Calculated properties

Within DD-PBE0 on HSE06 geometries, the La_Hf–Zr_Hf complex in monoclinic HfO2 (space group P2_1/c) (charge 0, spin 1/2, about C1 symmetry, nucleus: Hf with 7 O at 2.02 to 2.29 Å, 3.89 Å from the atom with the most spin) is found to have a net spin within the atom's Voronoi cell of 0.005 electrons.